Within r²SCAN, laurionite-type lead hydroxybromide is found to have a hole mass (along b) of 1.3 m_e, a hole mass (along c) of 1.6 m_e and a hole mass (along a) of 1.6 m_e.

Na3Ca2SbO6 (Fddd) was studied in r²SCAN, where its distance to the next valence band equals 0.00 eV.

Within r²SCAN, tetragonal Sr$_2$AlO$_3$F (P4/nmm) is found to have a mean Bader basin volume (Sr) of 15.8 Å³, a mean Bader basin volume (Al) of 3.4 Å³, a mean Bader basin volume (O) of 13.7 Å³ and a mean Bader basin volume (F) of 15.5 Å³.

Y2CoAlO6 (P21/c) was studied in r2SCAN+U shifted to the HSE06 gap, where its refractive index at 589 nm (nearly perpendicular to the ab plane) equals 2.10, its refractive index at 589 nm (at 9° from a) equals 2.13 and its refractive index at 589 nm (along b) equals 2.13.

Within r²SCAN, Ag3B5O9 (P212121) is found to have an elastic constant (C11) of 183 GPa, an elastic constant (C12) of 64.6 GPa, an elastic constant (C13) of 48.6 GPa, an elastic constant (C22) of 141 GPa, an elastic constant (C23) of 25.2 GPa and an elastic constant (C33) of 144 GPa.

Within r2SCAN+rVV10, rhombohedral Li$_2$CaPbBr$_6$ (R3) is found to have an electron density of states mass of 1.1 m_e, an effective density of conduction states at 300 K of 2.8e+19 per cm³, a distance to the next conduction band of 0.59 eV, a hole mass of 2.2 m_e, a hole density of states mass of 5.9 m_e and an effective density of valence states at 300 K of 3.6e+20 per cm³.

rhombohedral sodium lanthanum titanate (R3) was studied in r2SCAN shifted to the HSE06 gap, where its refractive index at 589 nm (across c) equals 2.34 and its refractive index at 589 nm (along c) equals 2.29.

Within r²SCAN, La2Pt3AuGe4 (P-4m2) is found to have a unscreened plasma energy of free electrons of 4.75 eV, a least unscreened plasma energy over polarisations of 3.55 eV, a lowest plasmon of 13.11 eV, a sunlight absorbed by an opaque piece of 44 %, a daylight through a 10 nm film of 33 % and a width of hyperbolic range of 0.00 eV.

Within r2SCAN+rVV10, monoclinic HgGaCl$_3$ (P2$_1$) is found to have an energy above hull of 7 meV/atom, a cohesive energy of 2.63 eV/atom, a density of 4.95 g/cm³ and a formation energy with spin-orbit coupling of -1.082 eV/atom.

orthorhombic ordered LaSe$_{0.2}$S$_{0.8}$ (Immm) was studied in r2SCAN+rVV10, where its field gradient Vzz (Se) equals -1.86 ×10²¹ V/m² and its field gradient's asymmetry (Se) equals 0.24.

Zr4Co3Si (Pm) was studied in r²SCAN, where its formation energy equals -0.37 eV per atom.

Within r²SCAN, orthorhombic Ca$_3$Al$_2$Ge$_2$ (Immm) is found to have a quadrupole coupling size (Ge) of 5.43 MHz and a highest NQR line (Ge) of 0.902 MHz.